Calculated properties

| formula | space group | method | result |
|---|---|---|---|
| RbCd(CO3)F | P-6c2, no. 188 | r2SCAN meta-GGA | zz component of the Rb electric-field-gradient tensor in its principal axis system -4.59 ×10²¹ V/m²; asymmetry parameter of the electric field gradient at Rb 0.00; absolute value of the nuclear quadrupole coupling constant of rubidium 14.8 MHz; highest nuclear quadrupole resonance frequency of rubidium 7.41 MHz; zz component of the Cd electric-field-gradient tensor in its principal axis system 1.96 ×10²¹ V/m²; asymmetry parameter of the electric field gradient at Cd 0.00 |
| Ca2ZnWO6 | C2/m, no. 12 | r2SCAN meta-GGA | ΔE(VB1–VB2) 0.08 eV |
| ordered LaGe1.5Si0.5 | Imm2, no. 44 | r2SCAN meta-GGA | Im ε_inter at ħω = 0.5 eV 80; Im ε_inter at ħω = 0.75 eV 47; Im ε_inter at ħω = 1 eV 38; Im ε_inter at ħω = 1.25 eV 35; Im ε_inter at ħω = 1.5 eV 28; Im ε_inter at ħω = 2 eV 18 |
| Ba2FeNbO6 | P63/mmc, no. 194 | HSE06 hybrid DFT | theoretical bandgap energy 2.76 eV |
| Y7Pt2Bi2 | Imm2 | r2SCAN meta-GGA | Bi 6p electron count per atom (filled states) 3.9; centre of gravity of the occupied Bi 6p states with respect to the Fermi energy -2.58 eV |
| Sc2SnS | R-3m | r2SCAN meta-GGA | formation energy from the elements -1.35 eV atom⁻¹ |
| Ni3Ga | P63/mmc | r2SCAN meta-GGA | rigidity modulus 83.1 GPa; Young's modulus E 219 GPa; lateral contraction ratio ν 0.32; density 9.20 g/cm³; bulk modulus (K) 201 GPa; universal anisotropy index A^U 0.23 |
| CsK2Mn(PO4)2 | C2/m | r2SCAN+U | spacing between the uppermost valence band and the next one of like spin 0.01 eV |
| Cs3Rb2TlBr6 | C2/m | r2SCAN+rVV10 | mh* along c 2.5 m0; b-axis hole mass mh,b 2.6 m0 |
| C22H18N4O4 | P-1, no. 2 | HSE06 hybrid DFT | theoretical smallest direct gap 2.43 eV; theoretical energy gap including spin-orbit interaction 2.33 eV |
| K2Ir(IO3)6 | R-3, no. 148 | r2SCAN meta-GGA | total magnetic moment per atom 0.00 μB per atom |
| Hf4CS5 | C2/m, no. 12 | r2SCAN meta-GGA | Im ε_inter at ħω = 3 eV 9.3; Im ε_inter at ħω = 5 eV 5.4 |
| ScMg3 | P4/mmm, no. 123 | r2SCAN meta-GGA | CIELAB lightness 79; CIELAB red-green coordinate a* 3; yellowness (b*) -4; C*ab 5 |
| Na2Ce2US6 | C2/m, no. 12 | r2SCAN+rVV10 shifted to the HSE06 gap | long-wavelength limit of the optical refractive index n∞ 2.16; clamped-ion dielectric permittivity ε(∞) 4.64; index of refraction at 589 nm 2.25; birefringence Δn at long wavelengths 0.198; 589 nm birefringence 0.242; E_onset (direct absorption, α = 1/μm) 2.75 eV |
| SrZn3Al4 | P4/mmm | r2SCAN meta-GGA | absolute value of the nuclear quadrupole coupling constant of aluminum 2.45 MHz; highest nuclear quadrupole resonance frequency of aluminum 0.733 MHz |
| Nb2FeCoIr2Zn2 | P-4m2 | r2SCAN meta-GGA | magnitude of the Fe spin magnetic moment with spin-orbit coupling 2.49 μB; magnitude of the Co spin magnetic moment with spin-orbit coupling 1.58 μB; magnitude of the Ir spin magnetic moment with spin-orbit coupling 0.14 μB |